First-principles data

crystal; system; method; remark; height above the adsorbate-free surface's top heavy atom [Å]
bare amorphous InGaZnO4 substrate; "O atom (bonded to C and Si; O-C 1.42 Å, O-Si 1.64 Å) of intact adsorbed Si(OEt)4, at a coverage of 0.86/nm²"; r2SCAN+rVV10; "one small patch, and a learned potential made the glass; at best metastable, as a reacted form is lower"; 2.2
β-Si3N4(0001) with 6.0 NH2 and 6.0 NH per nm²; "F atom (in F5W; bonded to W; F-W 1.92 Å) of the adsorbed product of the step N-H* + WF6 → N-WF5* + HF, coverage 0.67 per nm²"; r2SCAN+rVV10; the product may have lower forms; 3.6
amorphous HfO2 with 6.7 OH per nm²; "Hf atom (in C11H24HfN3; bonded to 3 N and 5 C, and to 2 O of the surface) of reacted HfCp(NMe2)3 (split into C9H17HfN2 (on O) and C2H7N (with H from the slab, with no bond to the surface)), coverage 0.84 per nm²"; r2SCAN+rVV10; "one small patch, and a learned potential made the glass; other products may be lower"; 1.2
bare Ru(0001); "F atom (bonded to C; F-C 1.34 Å; one of 3 alike) of intact adsorbed hexafluoroacetylacetone (enol), coverage 0.99 per nm²"; r2SCAN+rVV10; -; 2.8
bare Si(100) in the p(2×2) buckled-dimer reconstruction; "F atom (bonded to Ta; F-Ta 1.88 Å; one of 3 alike) of intact adsorbed TaF5, at a coverage of 0.85/nm²"; r2SCAN+rVV10; partly dissociated, with a bond stretched by over 18%; 2.1